Computed values

NiSeS (Pmn21), (001) surface / r²SCAN+rVV10 (remark: may be polar) / surface energy 0.75 J/m2
CoNi (R-3m) / r²SCAN / mean energy of a set of vacancies 1.73 eV
PdTi<sub>39</sub>N<sub>40</sub> (Cm, monoclinic), v<sub>N</sub><sup>0</sup> / r²SCAN / change of the net moment by a vacancy 0.00 μB
zinc-blende CdSe(110) surface (F-43m, cubic) / r²SCAN / surface energy 0.37 J/m2
FeGa2 (P4/mmm) / r²SCAN / formation energy -0.14 eV/atom
Ca<sub>2</sub>As<sub>2</sub>O<sub>7</sub> (C2/c, monoclinic) / r²SCAN / density 3.60 g/cm³ / energy above competing phases 6 meV/atom / cohesive energy 4.98 eV/atom
Ca<sub>11</sub>Pd<sub>2</sub>Ge<sub>17</sub>O<sub>48</sub> (P1, triclinic) / HSE06 / computed band gap 3.49 eV
Y<sub>7</sub>BeIr<sub>16</sub>O<sub>48</sub> (P31m, trigonal) / r²SCAN / volume 12.4 Å³/atom
K<sub>4</sub>IrO<sub>5</sub> (I4, tetragonal), v<sub>O</sub><sup>0</sup>, O-rich / r²SCAN / formation energy 1.16 eV
Ta<sub>2</sub>WSi<sub>2</sub>N<sub>6</sub> (Cmcm, orthorhombic) / r²SCAN / net magnetic moment 0.00 μB/atom
CaRh<sub>3</sub>Zn<sub>2</sub> (P6/mmm, hexagonal), v<sub>Ca</sub><sup>0</sup>, Ca-rich / GGA-PBEsol / formation energy 4.45 eV
LiBiO<sub>3</sub> (Pccn, orthorhombic) / r²SCAN+rVV10 / computed least direct gap 0.78 eV; vs observed: optical gap 1.63 eV (diffuse reflectance)